Cs2RbNbOF5 (I4mm), +1% equibiaxial strain in (100) | DFT (LDA) | V/N 19.2 Å³/atom
Y2Cr2Si3 (C2/m) | HSEsol | density of states within about 0.2 eV of the Fermi energy 0.445 states/eV per atom
SbNO (I212121), under uniaxial strain of -1.5% in the [001] direction | MS2 | conduction-band effective mass 0.47 m_0
AuScO2 (R-3m) | mTASK | conduction-band effective mass 0.63 m_0
TiNb2Si2C5 (P3m1) | DFT (PBEsol) | formation enthalpy 0.03 eV/atom
NaMoW2Se3 (P21/m) | DFT (r2SCAN) | formation enthalpy -0.61 eV/atom
ZnMnO3 (Cmcm) | vdW-DF2 (remark: doubtful: it includes the strain energy of another functional's geometry) | formation enthalpy -1.65 eV/atom
ordered In0.5Al0.5Cl3 (C2), under uniaxial strain of +1% in the [100] direction | r²SCAN+D3(BJ) | V/N 24.4 Å³/atom
ordered In0.8Al0.2N (Cm), -1.5% equibiaxial strain in (001) | GFN1-xTB (tight binding) | V/N 16.0 Å³/atom
GeH3Cl (chlorogermane) (Cmc21), -2% equibiaxial strain in (001) | HSE06+D3 | lattice parameter a 7.088 Å | lattice constant b 5.484 Å | c-axis lattice parameter 8.514 Å | density ρ 2.230 g/cm^3 | mean nearest-neighbour distance 1.651 Å | smallest first-neighbour distance of hydrogen 1.514 Å
Cu4Si2TeSe5 (Cm) | hybrid DFT (HSE06) (remark: doubtful) | directionally averaged hole effective mass (harmonic mean) 0.290 m_0
SrMnNiGa2 (C2) | DFT (PBEsol) | density of states within about 0.4 eV of the Fermi energy 0.729 states/eV per atom | spin polarization ratio near the Fermi energy -23.72 % | largest local magnetic moment (spin contribution) 2.823 Bohr magnetons
RhTeBr (R3m) | rVV10 | lattice parameter a 3.811 Å | c-axis lattice parameter 18.64 Å | density ρ 6.595 g/cm^3 | mean nearest-neighbour distance 2.651 Å
Nb3Si5C8 (P3m1) | DFT (r2SCAN) | density of states within about 0.4 eV of the Fermi energy 0.339 states/eV per atom
Pb3C (Cmme) | hybrid DFT (HSE06) (remark: without LO-TO splitting) | highest-frequency Γ mode without LO–TO splitting 565 cm-1
ordered Hg0.4Cd0.6Te (R3m) | PBEsol+D3 | calculated Eg^dir 0.146 eV
LiAlS2 (I-42d) | PET-OMat-S (machine-learned potential) (remark: without LO-TO splitting) | highest-frequency Γ mode without LO–TO splitting 426 cm-1
Sn2H2Cl4 (P21/c) | DD-r²SCANH | calculated VBM–CBM gap 5.70 eV
Ge2MnTe4 (R-3m), +1.5% equibiaxial strain in (0001) | r²SCAN+rVV10 | density of states within about 0.2 eV of the Fermi energy 0.417 states/eV per atom | spin polarization ratio near the Fermi energy 57.95 % | largest local magnetic moment (spin contribution) 3.922 Bohr magnetons | average of the two in-plane principal stresses (tension taken as positive) 1.360 GPa
Cs2CuCl3Br (I4mm) | DFT (r2SCAN) | V/N 31.4 Å³/atom
CrPt6Tl (P4/mmm) | WC | net spin moment 0.29 μ_B/atom
PtLi8 (I4/mmm) | DFT (r2SCAN) | V/N 16.9 Å³/atom
Ti3Co3Al2 (R32) | N12 | calculated VBM–CBM gap 0.00 eV
MnNi5Ga4 (P4/mmm), in the MnNi5Al4 lattice | DFT (PBEsol) | mean nearest-neighbour distance 2.473 Å | avg. NN distance at the Ga site (8 neighbors) 2.481 Å
HfZr2Pt4Bi4 (I-42m), +1.12% [100]/[001] shear strain | DFT (r2SCAN) (remark: doubtful: two programs disagree under PBEsol) | calculated Eg^dir 0.685 eV
MgSc2GeO6 (R3) | hybrid DFT (HSE06) | calculated Eg^dir 6.296 eV
HfZr2SiC4 (P3m1), at 10 GPa | hybrid DFT (HSE06) | conduction-band effective mass 0.51 m_0
Al6Si5 (R-3c) | DFT (LDA) | conduction-band effective mass 0.23 m_0
BaZnGa2In (I-4m2) | hybrid DFT (HSE06) | calculated VBM–CBM gap 0.00 eV
CoGaGe (P4/nmm) | DFT (PBEsol) | V/N 14.0 Å³/atom
Co2Cu2Al3 (I4mm) | DFT (r2SCAN) | calculated VBM–CBM gap 0.00 eV
C8H32B6CrO2 (P21/c), P = 1.5 GPa | DD-PBE0 (remark: not the ground state; doubtful: the cells may be in different spin or electronic states, so their differences needn't come from the stated change) | net spin moment 0.08 μ_B/atom